Calculated properties

[ωB97X-D3(BJ)] gaseous Se(NH2)(OtBu), name: amido(tert-butoxo)selenium: charge on the Se atom from Hirshfeld population analysis (HPA) = 0.17 e, Hirshfeld charge on the NH2 ligand = -0.03 e, net Hirshfeld charge on the OtBu ligand = -0.14 e
[ωB97X-D3(BJ)] gaseous Se(NH2)(NEt2)⁻, doublet, anion of: amido(diethylamido)selenium (remark: the ion is at best metastable): charge on the Se atom from Hirshfeld population analysis (HPA) = -0.18 e, Hirshfeld charge on the NH2 ligand = -0.31 e, stockholder (Hirshfeld) charge of the diethylamido ligand = -0.51 e, Hirshfeld spin density on Se = 0.43, Hirshfeld-integrated spin density on the amide (NH2) ligand = 0.28, integrated Hirshfeld spin density on the diethylamido ligand = 0.29
[ωB97X-D3(BJ)] gaseous SePhCl, name: chloro(phenyl)selenium: charge on the Se atom from Hirshfeld population analysis (HPA) = 0.10 e, net Hirshfeld charge of the phenyl ligand = 0.03 e, charge on the Cl atom from Hirshfeld population analysis (HPA) = -0.13 e